Simulation summary

Compound  Space group  Case  Method  Remark  Result
alpha-quartz SiO2  P3221  interstitial Ag, net spin 0 μB at charge +1 and 1 μB at charge 0  HISS + one-dimensional multiphonon theory with HSE06 coupling  one charge is never the lowest (negative U); one vibration describes it poorly; from an extrapolated curve; near or past the s-wave limit, so it only shows fast capture; such values missed their lab check badly, and real capture can be far faster  direct multiphonon electron capture cross-section at room temperature, charge state +1 3.3e-12 cm²
α-GaN  -  rhodium at an interstitial site, net spin 1 μB at charge +2 and 2 μB at charge +1  HSE06 + one-dimensional multiphonon theory  from an extrapolated curve; such values missed their lab check badly, and real capture can be far faster  σ_p (direct multiphonon, 300 K, q = +1) 3.8e-19 cm²; σ_p (direct multiphonon, 150 K, q = +1) 3e-20 cm²; σ_p (direct multiphonon, 450 K, q = +1) 1.8e-18 cm²; nonradiative hole capture coefficient at room temperature, direct multiphonon emission, for a centre initially in charge state +1 3.8e-12 cm³/s; local Arrhenius activation energy of the cross-section for capturing a hole at charge +1, near 300 K 0.10 eV
monoclinic HfO2  -  gold dopant on a hafnium site, net spin 1 μB at charge -4 and 0 μB at charge -5  HSE06 + one-dimensional multiphonon theory  it has rearranged away from the named sites; one charge is never the lowest (negative U); an unsure charge correction; other routes probably dominate; the repulsion is overstated; such values missed their lab check badly, and real capture can be far faster  direct multiphonon electron capture cross-section at room temperature, charge state -4 1.3e-22 cm²; direct multiphonon electron capture cross-section at 150 K, charge state -4 1.5e-24 cm²; direct multiphonon electron capture cross-section at 450 K, charge state -4 1e-21 cm²; nonradiative electron capture coefficient at room temperature, direct multiphonon emission, for a center initially in charge state -4 1.2e-15 cm³/s; E_a of the electron capture cross section around 300 K, defect initially in charge state -4 0.14 eV
4H-SiC  -  vacancy-gallium pair (Va_C–Ga_Si), on the hexagonal site of Si and the quasi-cubic site of C, net spin 0 μB at charge +1 and 1 μB at charge 0  HSE06 + one-dimensional multiphonon theory  from an extrapolated curve; other routes probably dominate; such values missed their lab check badly, and real capture can be far faster  direct multiphonon electron capture cross-section at room temperature, charge state +1 3e-18 cm²; direct multiphonon electron capture cross-section at 150 K, charge state +1 3.4e-18 cm²; direct multiphonon electron capture cross-section at 450 K, charge state +1 3.6e-18 cm²; nonradiative electron capture coefficient at room temperature, direct multiphonon emission, for a center initially in charge state +1 5.8e-11 cm³/s; E_a of the electron capture cross section around 300 K, defect initially in charge state +1 0.01 eV
monoclinic InGaZnO4  #10  vanadium dopant on a gallium site, with its cations ordered, net spin 0 μB at charge +2 and 1 μB at charge +1  HISS + one-dimensional multiphonon theory with HSE06 coupling  depends on where the coupling is taken; such values missed their lab check badly, and real capture can be far faster  σ_p (direct multiphonon, 300 K, q = +1) 5.4e-21 cm²
monoclinic ZrO2  -  mercury dopant on a zirconium site, net spin 1 μB at charge -1 and 0 μB at charge -2  HISS + one-dimensional multiphonon theory with HSE06 coupling  one charge is never the lowest (negative U); the carrier changes its orbital on the way; the host also self-traps holes; from an extrapolated curve; other routes probably dominate; near or past the s-wave limit, so it only shows fast capture; depends on where the coupling is taken; such values missed their lab check badly, and real capture can be far faster  σ_p (direct multiphonon, 300 K, q = -2) 3.8e-15 cm²
alpha-Al2O3  R-3c  interstitial C, net spin 0 μB at charge +4 and 1 μB at charge +3, in a metastable form at charge +3  DD-r2SCAN + one-dimensional multiphonon theory with HSE06 coupling  the same atoms are lower as another defect; an unsure charge correction; from an extrapolated curve; near or past the s-wave limit, so it only shows fast capture; such values missed their lab check badly, and real capture can be far faster  direct multiphonon electron capture cross-section at room temperature, charge state +4 8.7e-14 cm²
diamond cubic Si  -  nickel-zinc pair (Ni_i–Zn_Si), net spin 2 μB at charge 0 and 1 μB at charge -1  r2SCAN + one-dimensional multiphonon theory with HSE06 coupling  the spin is unsure; from an extrapolated curve; other routes probably dominate; such values missed their lab check badly, and real capture can be far faster  direct multiphonon electron capture cross-section at room temperature, charge state 0 1.7e-17 cm²; σ_p (direct multiphonon, 300 K, q = -1) 1.8e-23 cm²
bixbyite In2O3  Ia-3  Ni on In's site, on the In site with 6 O neighbours at a mean 2.18 Å, net spin 0 μB at charge +1 and 1 μB at charge 0  DD-r2SCAN + one-dimensional multiphonon theory with HSE06 coupling  a lower electronic state was found; the host also self-traps holes; other routes probably dominate; such values missed their lab check badly, and real capture can be far faster  σ_p (direct multiphonon, 300 K, q = 0) 3.1e-16 cm²
beta-Si3N4  -  vacancy-magnesium pair (Va_N–Mg_Si), on the N site with 3 Si neighbours at a mean 1.73 Å, net spin 0 μB at charge +1 and 1 μB at charge 0  HSE06 + one-dimensional multiphonon theory  one charge is never the lowest (negative U); from an extrapolated curve; other routes probably dominate; depends on where the coupling is taken; such values missed their lab check badly, and real capture can be far faster  direct multiphonon electron capture cross-section at room temperature, charge state +1 5.2e-21 cm²; direct multiphonon electron capture cross-section at 150 K, charge state +1 5.9e-22 cm²; direct multiphonon electron capture cross-section at 450 K, charge state +1 3.8e-20 cm²; nonradiative electron capture coefficient at room temperature, direct multiphonon emission, for a center initially in charge state +1 7.2e-14 cm³/s; E_a of the electron capture cross section around 300 K, defect initially in charge state +1 0.12 eV